Simulation summary

1. Fm-3m SrF2(110) on Pmc21 AlInN2(100) [wurtzite (11-20)]: r2SCAN+rVV10 work per unit area to separate the interface into two free surfaces 1.05 J m⁻², shortest interfacial contact distance 1.78 angstrom, potential step due to the interface dipole -2.60 eV
2. Fm-3m HfO2(110) on P21/c Ba3As14(010): r2SCAN+rVV10 work per unit area to separate the interface into two free surfaces 0.606 J m⁻², shortest interfacial contact distance 2.54 angstrom, potential step due to the interface dipole -1.48 eV